Calculated properties

Conduction electrons in Ba2ZrGeO6 [Fm-3m] was studied in r2SCAN + SOC, where its Seebeck coefficient at 600 K (doping 1e+18 per cm³) equals -651 μV/K, its Seebeck coefficient at 600 K (doping 1e+19 per cm³) equals -454 μV/K, its Seebeck coefficient at 600 K (doping 1e+20 per cm³) equals -269 μV/K and its Seebeck coefficient at 600 K (doping 1e+21 per cm³) equals -127 μV/K.